DFT results

Crystal  Symmetry  System  Theory  Remark  Result
WSi$_{3}$O$_{8}$  Immm  -  HSE  doubtful: it includes the strain energy of another functional's geometry  formation energy -2.4 eV per atom
InGa$_{3}$SbAs$_{3}$  Pmm2  -  PET-OMat-S (machine-learned potential)  -  volume per atom 27 Å3/atom
Mg-Pd-Ga compound Mg$_{3}$Pd$_{3}$Ga$_{2}$  Cmcm  (110) slab, 7.7 Å film  r²SCAN  -  surface energy γ 1.1 J/m^2
NaCuF3  Pnma  (001) surface, 10.7 Å film  HSE  -  EA 4.1 eV
SnSi$_{3}$Ge$_{4}$  Fmm2  neutral tin-site vacancy, 32-atom cell, from the pure elements  GGA-PBEsol  -  defect formation enthalpy ΔH$_{f}$ 2.5 eV
LaIrRhSb$_{2}$ (lanthanum iridium rhodium antimonide)  P4/nmm  (100) slab, 6.8 Å film  vdW-DF-cx  doubtful: it includes the strain energy of another functional's geometry  surface energy γ 1.3 J/m^2
CdZn3O4  Pmn21  Cu substituting for Cd, 1 in 4  LDA  doubtful: it includes the strain energy of another functional's geometry  substitutional energy 2.0 eV
C14 Be$_{2}$W  P6$_{3}$/mmc  zirconium-for-tungsten substitution, 1 in 12  r²SCAN  -  substitutional energy 1.4 eV
SrIr2Si2  -  (100) film, about 8 Å thick (on the ordered crystal's own axes)  TASK  -  computed band gap E$_{g}$ 0.0 eV
Co$_{2}$HfSi$_{2}$ (cobalt hafnium silicide)  I4/mmm  -  LDA  -  DOS within ~0.4 eV of E$_{F}$ 0.559 states/eV per atom
Co-Pt-Ni compound CoPt$_{3}$Ni$_{2}$  Cmmm  (010) slab, 17.0 Å film  WC  -  DOS within ~0.2 eV of E$_{F}$ 1.285 states/eV per atom; electron spin polarization in an energy window around E$_{F}$ -53.28 %; maximum local spin moment 2.053 μ_B
NbAs$_{2}$ (niobium diarsenide)  C2/m  bismuth-for-arsenic substitution (8-fold site), 1 in 24  CAM-B3LYP  -  computed highest occupied to lowest unoccupied eigenvalue gap 0.000 eV
InAu$_{2}$Sb (indium gold antimonide)  P4/mmm  (110) slab, 11.2 Å film  HSE  -  DOS within ~0.2 eV of E$_{F}$ 0.345 states/eV per atom
Y-Pt-Pd-Ga compound Y$_{2}$Pt$_{3}$PdGa$_{2}$  P3m1  neutral gallium self-interstitial, 32-atom cell, from the pure elements  OFR2  doubtful: it includes the strain energy of another functional's geometry  defect formation enthalpy ΔH$_{f}$ 0.0 eV
Ti3NbGe5Si3  P2  neutral Nb-on-Ge antisite (next to 8 Ge, 2 Nb, 1 Si and 3 Ti), 36-atom cell, from the pure elements  GGA-PBEsol  -  defect formation enthalpy ΔH$_{f}$ 1.6 eV
chalcopyrite cadmium silicon diphosphide  -  nickel-for-cadmium substitution, 1 in 10  HSE  -  substitutional energy 0.7 eV